Calculated properties

Zn$_{4}$CdTe$_{4}$S (space group Imm2), interstitial Li atom
functional: r²SCAN+rVV10
remark: may include the filling of a band
binding energy of one added Li atom: -0.47 eV
voltage for one added Li atom: -0.47 V